DFT results

With perturbation theory (r2SCAN), we obtain for 1T-SnSe₂ (#164) an electronic permittivity, as AMSET was given it of 9.2. With DFT-r2SCAN, we obtain for Ca₂AlTaO₆ (#148) a theoretical least direct gap of 4.81 eV.